Relaxed structures from a DFT study of the reaction O-H* + Sn(NEtMe)4 → O-Sn(NEtMe)3* + HNEtMe (first ligand exchange) on hydroxylated rutile SnO2(110), with 4.7 terminal OH and 4.7 bridging OH per nm²

They can include metastable forms and reference structures, such as a clean host or a free molecule. Learned potentials proposed many of the starting structures, and made any amorphous part.

A slab (H24O108Sn48), relaxed in r2SCAN+rVV10 with the first 90 atoms held:
180
Lattice="11.7086 0 0 4.0184 10.9974 0 0 0 37.5" pbc="T T F"
H 0.828 0.143 6.003
H 3.453 1.976 6.006
H 6.062 3.806 6
H 8.692 5.643 6.003
H 11.317 7.475 6.007
H 13.927 9.304 6.001
O 2.922 1.295 6.444
O 5.537 3.125 6.444
O 8.164 4.962 6.444
O 10.786 6.794 6.445
O 13.402 8.622 6.445
O 4.319 10.459 6.444
H 6.565 1.755 6.693
H 9.187 3.588 6.692
H 11.807 5.422 6.694
H 2.718 7.256 6.695
H 5.341 9.089 6.694
H 7.963 10.921 6.693
O 7.095 1.01 7.107
O 9.716 2.843 7.107
O 12.337 4.676 7.109
O 3.249 6.51 7.108
O 5.871 8.343 7.108
O 8.492 10.176 7.108
O 9.669 0.12 8.24
O 12.29 1.953 8.241
O 3.202 3.786 8.242
O 5.824 5.619 8.24
O 8.445 7.452 8.241
O 11.066 9.284 8.242
Sn 2.659 1.777 8.392
Sn 5.279 3.61 8.392
Sn 7.901 5.443 8.391
Sn 10.522 7.275 8.392
Sn 13.143 9.109 8.392
Sn 4.056 10.942 8.392
Sn 8.5 1.793 8.465
Sn 11.122 3.626 8.466
Sn 2.034 5.459 8.466
Sn 4.655 7.292 8.465
Sn 7.277 9.125 8.466
Sn 9.898 10.958 8.466
O 4.719 1.633 8.638
O 7.339 3.466 8.635
O 9.961 5.299 8.638
O 12.582 7.132 8.639
O 3.494 8.965 8.635
O 6.116 10.798 8.637
O 7.262 0.776 9.745
O 9.883 2.609 9.745
O 12.504 4.442 9.746
O 3.417 6.274 9.745
O 6.038 8.107 9.745
O 8.659 9.94 9.746
O 11.658 0.071 10.449
O 2.571 1.904 10.45
O 5.192 3.738 10.449
O 7.813 5.571 10.449
O 10.434 7.403 10.45
O 13.055 9.236 10.45
Sn 1.314 0.911 11.747
O 5.114 1.058 11.712
Sn 3.936 2.744 11.747
O 7.735 2.891 11.712
Sn 6.556 4.577 11.747
O 10.356 4.724 11.713
Sn 9.178 6.41 11.747
O 12.977 6.557 11.713
Sn 11.799 8.243 11.747
O 3.89 8.39 11.713
Sn 14.42 10.076 11.748
O 6.511 10.223 11.714
Sn 7.173 0.905 11.802
Sn 9.794 2.737 11.802
Sn 12.415 4.57 11.802
Sn 3.328 6.403 11.802
Sn 5.949 8.236 11.802
Sn 8.57 10.069 11.803
O 9.226 0.759 11.857
O 11.847 2.592 11.857
O 2.76 4.425 11.858
O 5.381 6.258 11.858
O 8.002 8.091 11.858
O 10.623 9.924 11.857
O 2.657 1.782 13.054
O 5.278 3.615 13.054
O 7.899 5.448 13.054
O 10.52 7.281 13.055
O 13.141 9.114 13.055
O 4.054 10.947 13.054
O 7.123 0.976 13.848
O 9.744 2.809 13.848
O 12.365 4.642 13.848
O 3.277 6.475 13.848
O 5.899 8.308 13.848
O 8.52 10.141 13.848
O 9.641 0.165 15.044
O 12.263 1.998 15.044
O 3.175 3.831 15.044
O 5.796 5.664 15.044
O 8.418 7.497 15.044
O 11.039 9.329 15.044
Sn 11.694 0.02 15.1
Sn 2.607 1.853 15.1
Sn 5.228 3.686 15.1
Sn 7.849 5.519 15.1
Sn 10.47 7.351 15.1
Sn 13.092 9.184 15.101
Sn 5.845 0.013 15.155
O 4.666 1.699 15.19
Sn 8.466 1.846 15.154
O 7.287 3.532 15.19
Sn 11.087 3.679 15.155
O 9.908 5.365 15.19
Sn 13.708 5.512 15.154
O 12.53 7.198 15.19
Sn 4.621 7.345 15.155
O 3.442 9.031 15.19
Sn 7.242 9.178 15.155
O 6.063 10.863 15.19
O 7.21 0.851 16.452
O 9.831 2.683 16.452
O 12.452 4.517 16.452
O 3.365 6.35 16.452
O 5.986 8.182 16.452
O 8.607 10.015 16.452
O 11.607 0.146 17.157
O 2.519 1.979 17.156
O 5.14 3.812 17.157
O 7.762 5.645 17.157
O 10.383 7.477 17.157
O 13.004 9.31 17.157
O 5.063 1.12 18.265
O 7.684 2.953 18.265
O 10.305 4.786 18.264
O 12.927 6.619 18.265
O 3.839 8.452 18.266
O 6.46 10.285 18.265
Sn 1.281 0.96 18.436
Sn 3.902 2.793 18.436
Sn 6.524 4.626 18.436
Sn 9.145 6.459 18.436
Sn 11.766 8.292 18.437
Sn 14.387 10.125 18.437
Sn 7.123 0.976 18.509
Sn 9.744 2.809 18.509
Sn 12.365 4.642 18.509
Sn 3.278 6.475 18.509
Sn 5.899 8.308 18.51
Sn 8.52 10.141 18.509
O 9.2 0.801 18.661
O 11.821 2.634 18.66
O 2.734 4.467 18.661
O 5.355 6.3 18.661
O 7.976 8.132 18.661
O 10.597 9.965 18.661
O 2.687 1.743 19.794
O 5.309 3.575 19.794
O 7.93 5.408 19.794
O 10.551 7.241 19.794
O 13.172 9.074 19.795
O 4.084 10.907 19.795
H 3.218 0.997 20.207
H 5.839 2.829 20.207
H 8.46 4.663 20.207
H 11.082 6.494 20.207
H 13.702 8.328 20.207
H 4.615 10.161 20.207
O 6.862 1.459 20.458
O 9.486 3.292 20.457
O 12.104 5.124 20.458
O 3.019 6.957 20.458
O 5.64 8.791 20.458
O 8.261 10.623 20.458
H 6.334 0.778 20.898
H 8.959 2.611 20.9
H 11.576 4.443 20.898
H 2.492 6.276 20.899
H 5.111 8.11 20.899
H 7.734 9.943 20.899

A molecule (C12H32N4Sn), relaxed in r2SCAN+rVV10:
49
C12H32N4Sn
Sn 0.289 -0.188 0.061
C 0.983 2.792 -2.876
C 0.054 1.736 -2.286
N 0.768 0.59 -1.751
C 1.257 -0.325 -2.763
H 1.673 3.159 -2.114
H 1.574 2.39 -3.701
H 0.409 3.638 -3.262
H -0.662 1.413 -3.063
H -0.543 2.183 -1.486
H 1.677 -1.224 -2.303
H 0.463 -0.648 -3.456
H 2.057 0.121 -3.368
C -3.213 1.627 1.654
C -1.951 0.792 1.842
N -0.869 1.204 0.962
C -0.202 2.422 1.384
H -3.563 1.56 0.622
H -3.038 2.679 1.883
H -4.008 1.274 2.315
H -1.635 0.848 2.898
H -2.182 -0.259 1.646
H -0.88 3.282 1.336
H 0.645 2.643 0.73
H 0.185 2.362 2.414
C -2.612 -0.969 -1.313
C -1.664 -2.143 -1.156
N -0.727 -1.972 -0.053
C 0.083 -3.166 0.134
H -2.076 -0.04 -1.532
H -3.194 -0.815 -0.403
H -3.304 -1.147 -2.137
H -2.249 -3.052 -0.956
H -1.14 -2.326 -2.112
H 0.816 -3.018 0.929
H 0.63 -3.471 -0.774
H -0.556 -4.009 0.424
C 0.93 -0.972 3.112
C 2.196 -1.069 2.281
N 2.081 -0.391 1.007
C 3.294 -0.471 0.22
H 1.064 -1.462 4.076
H 0.081 -1.457 2.617
H 0.666 0.072 3.292
H 2.472 -2.133 2.152
H 3.028 -0.615 2.84
H 3.58 -1.506 -0.034
H 4.133 -0.031 0.775
H 3.18 0.092 -0.708

A slab (C12H56N4O108Sn49), relaxed in r2SCAN+rVV10 with the first 90 atoms held:
229
Lattice="11.7086 0 0 4.0184 10.9974 0 0 0 37.5" pbc="T T F"
H 0.828 0.143 6.003
H 3.453 1.976 6.006
H 6.062 3.806 6
H 8.692 5.643 6.003
H 11.317 7.475 6.007
H 13.927 9.304 6.001
O 2.922 1.295 6.444
O 5.537 3.125 6.444
O 8.164 4.962 6.444
O 10.786 6.794 6.445
O 13.402 8.622 6.445
O 4.319 10.459 6.444
H 6.565 1.755 6.693
H 9.187 3.588 6.692
H 11.807 5.422 6.694
H 2.718 7.256 6.695
H 5.341 9.089 6.694
H 7.963 10.921 6.693
O 7.095 1.01 7.107
O 9.716 2.843 7.107
O 12.337 4.676 7.109
O 3.249 6.51 7.108
O 5.871 8.343 7.108
O 8.492 10.176 7.108
O 9.669 0.12 8.24
O 12.29 1.953 8.241
O 3.202 3.786 8.242
O 5.824 5.619 8.24
O 8.445 7.452 8.241
O 11.066 9.284 8.242
Sn 2.659 1.777 8.392
Sn 5.279 3.61 8.392
Sn 7.901 5.443 8.391
Sn 10.522 7.275 8.392
Sn 13.143 9.109 8.392
Sn 4.056 10.942 8.392
Sn 8.5 1.793 8.465
Sn 11.122 3.626 8.466
Sn 2.034 5.459 8.466
Sn 4.655 7.292 8.465
Sn 7.277 9.125 8.466
Sn 9.898 10.958 8.466
O 4.719 1.633 8.638
O 7.339 3.466 8.635
O 9.961 5.299 8.638
O 12.582 7.132 8.639
O 3.494 8.965 8.635
O 6.116 10.798 8.637
O 7.262 0.776 9.745
O 9.883 2.609 9.745
O 12.504 4.442 9.746
O 3.417 6.274 9.745
O 6.038 8.107 9.745
O 8.659 9.94 9.746
O 11.658 0.071 10.449
O 2.571 1.904 10.45
O 5.192 3.738 10.449
O 7.813 5.571 10.449
O 10.434 7.403 10.45
O 13.055 9.236 10.45
Sn 1.314 0.911 11.747
O 5.114 1.058 11.712
Sn 3.936 2.744 11.747
O 7.735 2.891 11.712
Sn 6.556 4.577 11.747
O 10.356 4.724 11.713
Sn 9.178 6.41 11.747
O 12.977 6.557 11.713
Sn 11.799 8.243 11.747
O 3.89 8.39 11.713
Sn 14.42 10.076 11.748
O 6.511 10.223 11.714
Sn 7.173 0.905 11.802
Sn 9.794 2.737 11.802
Sn 12.415 4.57 11.802
Sn 3.328 6.403 11.802
Sn 5.949 8.236 11.802
Sn 8.57 10.069 11.803
O 9.226 0.759 11.857
O 11.847 2.592 11.857
O 2.76 4.425 11.858
O 5.381 6.258 11.858
O 8.002 8.091 11.858
O 10.623 9.924 11.857
O 2.657 1.782 13.054
O 5.278 3.615 13.054
O 7.899 5.448 13.054
O 10.52 7.281 13.055
O 13.141 9.114 13.055
O 4.054 10.947 13.054
O 7.114 0.977 13.847
O 9.739 2.815 13.846
O 12.359 4.648 13.844
O 3.286 6.471 13.846
O 5.907 8.303 13.852
O 8.525 10.131 13.854
O 9.639 0.166 15.03
O 12.262 2.003 15.025
Sn 11.697 0.019 15.095
Sn 2.6 1.847 15.109
Sn 8.465 1.844 15.148
Sn 5.225 3.684 15.096
O 3.169 3.827 15.056
Sn 7.851 5.517 15.098
Sn 13.706 5.513 15.138
O 5.798 5.664 15.051
Sn 10.472 7.353 15.097
O 8.419 7.495 15.05
Sn 13.098 9.189 15.104
O 11.042 9.332 15.062
Sn 5.838 0.012 15.161
O 4.66 1.698 15.191
O 7.285 3.532 15.195
Sn 11.086 3.677 15.152
O 9.91 5.366 15.194
O 12.531 7.201 15.193
Sn 4.631 7.351 15.158
O 3.445 9.025 15.177
Sn 7.241 9.174 15.166
O 6.068 10.859 15.18
O 7.209 0.853 16.446
O 12.45 4.527 16.445
O 3.362 6.354 16.436
O 9.829 2.686 16.45
O 5.987 8.192 16.48
O 8.596 10.013 16.471
O 11.622 0.137 17.121
O 5.128 3.81 17.149
O 2.493 1.938 17.174
O 7.762 5.652 17.157
O 10.383 7.484 17.155
O 13.047 9.313 17.167
O 5.061 1.126 18.217
O 7.687 2.964 18.274
O 10.298 4.788 18.279
O 12.931 6.622 18.264
O 3.864 8.443 18.315
Sn 3.884 2.782 18.418
Sn 6.518 4.619 18.419
Sn 9.149 6.461 18.427
Sn 11.781 8.307 18.417
O 6.462 10.252 18.39
Sn 1.241 0.935 18.492
Sn 7.113 0.985 18.498
Sn 9.751 2.799 18.507
Sn 12.363 4.649 18.498
Sn 3.28 6.467 18.47
Sn 8.526 10.149 18.532
Sn 14.424 10.154 18.466
O 5.353 6.282 18.64
Sn 5.899 8.301 18.566
O 9.166 0.811 18.654
O 11.821 2.666 18.66
O 2.731 4.469 18.661
O 7.98 8.131 18.724
O 10.602 9.964 18.654
O 4.022 10.972 19.747
O 2.699 1.751 19.81
O 5.302 3.566 19.782
O 7.927 5.405 19.798
O 10.581 7.229 19.778
O 13.166 9.074 19.807
H 3.268 1.006 20.189
H 5.838 2.812 20.18
H 8.459 4.653 20.194
H 11.118 6.477 20.176
H 13.698 8.314 20.181
O 3.035 6.961 20.425
O 6.806 1.43 20.457
O 9.48 3.271 20.474
O 12.101 5.115 20.466
O 8.372 10.764 20.451
O 5.592 8.303 20.644
H 4.78 7.756 20.722
H 6.138 0.797 20.777
H 8.905 2.604 20.877
H 11.522 4.446 20.86
H 2.563 6.268 20.906
H 8.048 10.089 21.12
H 8.01 7.45 21.216
H 4.377 10.315 21.276
H 9.709 0.25 21.38
H 6.087 6.006 21.603
H 9.501 8.255 21.661
H 12.192 1.425 21.775
H 4.551 5.195 21.821
C 8.54 7.903 22.054
H 2.039 0.806 22.34
C 5.331 5.754 22.347
N 4.481 10.384 22.317
C 9.78 0.196 22.466
C 0.962 0.773 22.506
N 7.781 9.092 22.466
H 14.525 9.167 22.596
H 9.331 6.008 22.702
H 12.821 10.896 22.848
H 10.001 1.192 22.851
H 2.593 5.26 22.946
H 13.707 6.926 22.935
Sn 5.795 8.712 22.898
C 14.832 10.171 22.905
N 4.807 6.948 22.989
H 5.791 5.072 23.082
C 8.785 6.853 23.129
H 9.498 10.057 23.146
H 0.732 1.124 23.509
C 2.498 6.169 23.544
H 7.843 6.466 23.53
C 8.477 9.863 23.494
H 7.99 10.829 23.64
C 3.851 6.669 24.047
H 9.374 7.243 23.962
H 14.949 10.161 23.992
H 13.558 5.934 24.391
H 8.538 9.369 24.471
H 3.704 7.578 24.634
H 4.264 5.916 24.742
H 1.799 0.23 24.84
N 5.693 9.126 24.94
H 6.132 7.106 25.225
C 5.92 10.416 25.556
C 6.186 8.046 25.783
H 7.255 8.198 26.029
H 6.933 10.498 25.987
H 5.21 10.616 26.37
H 4.35 7.741 26.894
C 5.414 7.886 27.089
H 5.784 7.021 27.644
H 5.525 8.761 27.732

A slab (C12H56N4O108Sn49), relaxed in r2SCAN+rVV10 with the first 90 atoms held:
229
Lattice="11.7086 0 0 4.0184 10.9974 0 0 0 37.5" pbc="T T F"
H 0.828 0.143 6.003
H 3.453 1.976 6.006
H 6.062 3.806 6
H 8.692 5.643 6.003
H 11.317 7.475 6.007
H 13.927 9.304 6.001
O 2.922 1.295 6.444
O 5.537 3.125 6.444
O 8.164 4.962 6.444
O 10.786 6.794 6.445
O 13.402 8.622 6.445
O 4.319 10.459 6.444
H 6.565 1.755 6.693
H 9.187 3.588 6.692
H 11.807 5.422 6.694
H 2.718 7.256 6.695
H 5.341 9.089 6.694
H 7.963 10.921 6.693
O 7.095 1.01 7.107
O 9.716 2.843 7.107
O 12.337 4.676 7.109
O 3.249 6.51 7.108
O 5.871 8.343 7.108
O 8.492 10.176 7.108
O 9.669 0.12 8.24
O 12.29 1.953 8.241
O 3.202 3.786 8.242
O 5.824 5.619 8.24
O 8.445 7.452 8.241
O 11.066 9.284 8.242
Sn 2.659 1.777 8.392
Sn 5.279 3.61 8.392
Sn 7.901 5.443 8.391
Sn 10.522 7.275 8.392
Sn 13.143 9.109 8.392
Sn 4.056 10.942 8.392
Sn 8.5 1.793 8.465
Sn 11.122 3.626 8.466
Sn 2.034 5.459 8.466
Sn 4.655 7.292 8.465
Sn 7.277 9.125 8.466
Sn 9.898 10.958 8.466
O 4.719 1.633 8.638
O 7.339 3.466 8.635
O 9.961 5.299 8.638
O 12.582 7.132 8.639
O 3.494 8.965 8.635
O 6.116 10.798 8.637
O 7.262 0.776 9.745
O 9.883 2.609 9.745
O 12.504 4.442 9.746
O 3.417 6.274 9.745
O 6.038 8.107 9.745
O 8.659 9.94 9.746
O 11.658 0.071 10.449
O 2.571 1.904 10.45
O 5.192 3.738 10.449
O 7.813 5.571 10.449
O 10.434 7.403 10.45
O 13.055 9.236 10.45
Sn 1.314 0.911 11.747
O 5.114 1.058 11.712
Sn 3.936 2.744 11.747
O 7.735 2.891 11.712
Sn 6.556 4.577 11.747
O 10.356 4.724 11.713
Sn 9.178 6.41 11.747
O 12.977 6.557 11.713
Sn 11.799 8.243 11.747
O 3.89 8.39 11.713
Sn 14.42 10.076 11.748
O 6.511 10.223 11.714
Sn 7.173 0.905 11.802
Sn 9.794 2.737 11.802
Sn 12.415 4.57 11.802
Sn 3.328 6.403 11.802
Sn 5.949 8.236 11.802
Sn 8.57 10.069 11.803
O 9.226 0.759 11.857
O 11.847 2.592 11.857
O 2.76 4.425 11.858
O 5.381 6.258 11.858
O 8.002 8.091 11.858
O 10.623 9.924 11.857
O 2.657 1.782 13.054
O 5.278 3.615 13.054
O 7.899 5.448 13.054
O 10.52 7.281 13.055
O 13.141 9.114 13.055
O 4.054 10.947 13.054
O 7.114 0.977 13.847
O 9.739 2.815 13.846
O 12.36 4.648 13.844
O 3.287 6.471 13.847
O 5.908 8.302 13.853
O 8.524 10.13 13.855
O 9.639 0.166 15.03
O 12.261 2.002 15.026
Sn 11.696 0.018 15.097
Sn 2.6 1.846 15.107
Sn 8.465 1.843 15.148
Sn 5.226 3.684 15.093
O 3.17 3.827 15.056
Sn 7.852 5.517 15.098
Sn 13.707 5.514 15.139
O 5.798 5.664 15.05
Sn 10.472 7.353 15.097
O 8.419 7.495 15.051
Sn 13.099 9.189 15.107
O 11.042 9.331 15.063
Sn 5.837 0.011 15.161
O 4.66 1.698 15.191
O 7.286 3.532 15.193
Sn 11.087 3.677 15.152
O 9.91 5.366 15.193
O 12.532 7.202 15.194
Sn 4.631 7.351 15.16
O 3.445 9.025 15.177
Sn 7.24 9.173 15.168
O 6.068 10.858 15.179
O 7.209 0.852 16.445
O 9.83 2.685 16.449
O 12.451 4.529 16.445
O 3.362 6.356 16.439
O 5.984 8.194 16.485
O 8.595 10.012 16.473
O 11.624 0.132 17.124
O 5.133 3.811 17.143
O 2.493 1.934 17.169
O 7.765 5.653 17.155
O 10.385 7.484 17.155
O 13.05 9.313 17.172
O 5.061 1.12 18.221
O 7.688 2.962 18.269
O 10.3 4.787 18.276
O 12.934 6.624 18.273
O 3.862 8.441 18.329
Sn 3.888 2.782 18.404
Sn 6.523 4.618 18.416
Sn 9.152 6.46 18.426
Sn 11.781 8.307 18.417
O 6.462 10.251 18.402
Sn 1.24 0.935 18.491
Sn 7.114 0.983 18.497
Sn 9.753 2.798 18.506
Sn 12.364 4.649 18.499
Sn 3.282 6.464 18.474
Sn 8.526 10.144 18.535
Sn 14.425 10.157 18.479
O 5.356 6.28 18.638
Sn 5.897 8.299 18.574
O 9.166 0.811 18.651
O 11.823 2.665 18.657
O 2.733 4.467 18.655
O 7.978 8.128 18.726
O 10.601 9.963 18.657
O 2.709 1.758 19.795
O 5.306 3.556 19.768
O 7.936 5.402 19.792
O 10.578 7.231 19.78
O 13.16 9.075 19.81
O 4.026 10.977 19.755
H 3.279 1.016 20.172
H 5.841 2.803 20.17
H 8.467 4.649 20.191
H 11.115 6.479 20.179
H 13.683 8.315 20.185
O 3.048 6.934 20.441
O 6.809 1.433 20.455
O 9.477 3.269 20.471
O 12.102 5.111 20.466
O 8.369 10.756 20.461
H 4.779 7.722 20.715
O 5.577 8.293 20.656
H 6.15 0.796 20.783
H 8.897 2.604 20.87
H 11.527 4.44 20.862
H 2.593 6.226 20.917
H 8.024 10.097 21.128
H 8.067 7.529 21.218
H 4.51 10.292 21.281
H 6.313 6.053 21.483
H 4.801 5.177 21.594
H 9.503 8.409 21.693
H 0.89 1.456 21.822
H 10.4 0.209 21.997
H 2.376 0.513 22.017
C 8.569 7.981 22.074
C 5.572 5.678 22.185
H 14.326 8.635 22.226
N 4.611 10.424 22.314
C 1.377 0.68 22.415
N 7.733 9.1 22.534
H 9.507 6.128 22.641
H 6.06 4.912 22.811
C 14.919 10.636 22.785
H 3.025 4.832 22.89
Sn 5.761 8.627 22.941
N 5.034 6.745 23.006
H 13.944 6.406 23.077
C 8.889 6.904 23.102
C 14.205 9.331 23.058
H 13.136 9.507 23.188
H 9.362 10.233 23.183
H 1.451 1.001 23.451
H 7.978 6.424 23.469
C 2.855 5.661 23.581
C 8.392 9.895 23.568
H 10.93 0.26 23.681
H 7.803 10.784 23.799
H 9.438 7.3 23.959
H 14.591 8.859 23.964
C 4.167 6.274 24.07
H 2.287 5.27 24.428
H 8.571 9.361 24.509
H 4.703 5.52 24.673
H 3.951 7.107 24.741
N 5.539 8.983 24.981
H 4.77 10.933 24.998
H 6.498 7.151 25.232
C 5.406 10.283 25.595
C 6.306 8.061 25.81
H 6.371 10.802 25.752
H 7.296 8.481 26.065
H 4.924 10.208 26.576
H 4.615 7.261 26.911
C 5.608 7.665 27.11
H 6.192 6.901 27.628
H 5.503 8.51 27.791

A slab (C12H56N4O108Sn49), relaxed in r2SCAN+rVV10 with the first 90 atoms held:
229
Lattice="11.7086 0 0 4.0184 10.9974 0 0 0 37.5" pbc="T T F"
H 0.828 0.143 6.003
H 3.453 1.976 6.006
H 6.062 3.806 6
H 8.692 5.643 6.003
H 11.317 7.475 6.007
H 13.927 9.304 6.001
O 2.922 1.295 6.444
O 5.537 3.125 6.444
O 8.164 4.962 6.444
O 10.786 6.794 6.445
O 13.402 8.622 6.445
O 4.319 10.459 6.444
H 6.565 1.755 6.693
H 9.187 3.588 6.692
H 11.807 5.422 6.694
H 2.718 7.256 6.695
H 5.341 9.089 6.694
H 7.963 10.921 6.693
O 7.095 1.01 7.107
O 9.716 2.843 7.107
O 12.337 4.676 7.109
O 3.249 6.51 7.108
O 5.871 8.343 7.108
O 8.492 10.176 7.108
O 9.669 0.12 8.24
O 12.29 1.953 8.241
O 3.202 3.786 8.242
O 5.824 5.619 8.24
O 8.445 7.452 8.241
O 11.066 9.284 8.242
Sn 2.659 1.777 8.392
Sn 5.279 3.61 8.392
Sn 7.901 5.443 8.391
Sn 10.522 7.275 8.392
Sn 13.143 9.109 8.392
Sn 4.056 10.942 8.392
Sn 8.5 1.793 8.465
Sn 11.122 3.626 8.466
Sn 2.034 5.459 8.466
Sn 4.655 7.292 8.465
Sn 7.277 9.125 8.466
Sn 9.898 10.958 8.466
O 4.719 1.633 8.638
O 7.339 3.466 8.635
O 9.961 5.299 8.638
O 12.582 7.132 8.639
O 3.494 8.965 8.635
O 6.116 10.798 8.637
O 7.262 0.776 9.745
O 9.883 2.609 9.745
O 12.504 4.442 9.746
O 3.417 6.274 9.745
O 6.038 8.107 9.745
O 8.659 9.94 9.746
O 11.658 0.071 10.449
O 2.571 1.904 10.45
O 5.192 3.738 10.449
O 7.813 5.571 10.449
O 10.434 7.403 10.45
O 13.055 9.236 10.45
Sn 1.314 0.911 11.747
O 5.114 1.058 11.712
Sn 3.936 2.744 11.747
O 7.735 2.891 11.712
Sn 6.556 4.577 11.747
O 10.356 4.724 11.713
Sn 9.178 6.41 11.747
O 12.977 6.557 11.713
Sn 11.799 8.243 11.747
O 3.89 8.39 11.713
Sn 14.42 10.076 11.748
O 6.511 10.223 11.714
Sn 7.173 0.905 11.802
Sn 9.794 2.737 11.802
Sn 12.415 4.57 11.802
Sn 3.328 6.403 11.802
Sn 5.949 8.236 11.802
Sn 8.57 10.069 11.803
O 9.226 0.759 11.857
O 11.847 2.592 11.857
O 2.76 4.425 11.858
O 5.381 6.258 11.858
O 8.002 8.091 11.858
O 10.623 9.924 11.857
O 2.657 1.782 13.054
O 5.278 3.615 13.054
O 7.899 5.448 13.054
O 10.52 7.281 13.055
O 13.141 9.114 13.055
O 4.054 10.947 13.054
O 7.113 0.976 13.847
O 9.739 2.815 13.845
O 12.361 4.648 13.844
O 3.287 6.472 13.848
O 5.907 8.302 13.854
O 8.524 10.13 13.856
O 9.639 0.166 15.03
O 12.262 2.003 15.026
O 5.797 5.664 15.05
Sn 11.697 0.019 15.096
Sn 2.6 1.847 15.107
Sn 8.464 1.843 15.146
Sn 5.225 3.684 15.096
O 3.17 3.827 15.056
Sn 7.85 5.517 15.097
Sn 13.708 5.514 15.14
Sn 10.472 7.353 15.095
O 8.418 7.495 15.05
Sn 13.098 9.188 15.105
O 11.042 9.331 15.062
Sn 5.836 0.011 15.163
O 4.66 1.698 15.192
O 7.285 3.531 15.193
Sn 11.087 3.678 15.151
O 9.909 5.365 15.192
O 12.531 7.202 15.194
Sn 4.631 7.351 15.162
O 3.445 9.025 15.179
Sn 7.24 9.174 15.17
O 6.068 10.859 15.179
O 7.209 0.852 16.445
O 9.829 2.684 16.446
O 12.45 4.531 16.445
O 3.362 6.356 16.442
O 5.983 8.195 16.487
O 8.595 10.011 16.475
O 11.625 0.131 17.12
O 5.13 3.812 17.148
O 10.383 7.484 17.15
O 2.496 1.936 17.171
O 7.759 5.653 17.153
O 13.048 9.31 17.169
O 5.061 1.121 18.219
O 7.687 2.962 18.269
O 10.299 4.787 18.269
O 12.936 6.625 18.278
O 3.861 8.439 18.34
Sn 3.887 2.78 18.414
Sn 6.522 4.618 18.42
Sn 9.147 6.46 18.421
Sn 11.777 8.304 18.414
O 6.461 10.252 18.398
Sn 1.243 0.939 18.488
Sn 7.113 0.984 18.497
Sn 9.752 2.798 18.502
Sn 12.361 4.65 18.499
Sn 3.285 6.46 18.48
Sn 8.525 10.144 18.541
Sn 14.423 10.155 18.468
O 5.359 6.284 18.646
Sn 5.899 8.302 18.577
O 9.166 0.809 18.65
O 11.822 2.667 18.653
O 2.73 4.463 18.655
O 7.978 8.129 18.735
O 10.602 9.962 18.657
O 4.02 10.983 19.742
O 2.704 1.749 19.805
O 5.304 3.56 19.776
O 7.939 5.402 19.787
O 10.566 7.229 19.768
O 13.159 9.074 19.809
H 3.276 1.003 20.182
H 5.839 2.808 20.179
H 8.471 4.651 20.187
H 11.102 6.48 20.171
H 13.677 8.318 20.19
O 6.809 1.426 20.456
O 9.481 3.273 20.465
O 12.097 5.119 20.464
O 3.061 6.893 20.456
O 8.371 10.763 20.458
H 4.829 7.696 20.734
O 5.588 8.314 20.665
H 6.137 0.797 20.776
H 8.909 2.608 20.873
H 11.521 4.45 20.863
H 2.581 6.179 20.9
H 8.059 10.113 21.162
H 4.447 10.369 21.229
H 4.999 5.29 21.617
H 6.535 6.137 21.559
H 8.339 7.536 21.645
H 10.323 9.12 21.697
H 14.199 10.922 21.774
H 12.216 1.532 21.994
H 2.09 0.756 22.132
C 5.778 5.749 22.235
H 14.413 8.39 22.2
N 4.458 10.442 22.277
H 10.667 7.524 22.364
C 1.073 0.76 22.522
C 10.089 8.436 22.516
C 8.607 8.088 22.551
N 7.729 9.281 22.621
C 14.713 10.484 22.635
H 6.243 4.949 22.833
Sn 5.738 8.743 22.917
C 14.152 9.121 22.967
H 13.063 9.167 23.021
H 3.357 4.766 23.067
N 5.275 6.789 23.11
H 2.499 6.308 23.176
H 9.097 10.749 23.255
H 8.433 7.413 23.406
H 10.573 0.172 23.474
H 10.417 8.883 23.456
H 1.091 0.974 23.59
C 8.199 10.246 23.623
C 3.145 5.616 23.719
H 3.423 0.009 23.804
H 14.529 8.759 23.927
C 4.429 6.302 24.182
H 2.589 5.241 24.581
H 8.432 9.785 24.591
H 5.004 5.588 24.796
H 4.18 7.14 24.839
N 5.584 9.213 24.922
H 4.001 10.557 24.925
H 6.882 7.591 25.241
C 4.679 10.082 25.633
H 1.994 0.79 25.819
C 6.364 8.371 25.805
H 4.037 9.49 26.313
H 7.128 8.928 26.365
C 1.349 0.177 26.453
H 5.727 7.859 26.545
H 0.608 0.827 26.924
H 5.986 10.75 27.244
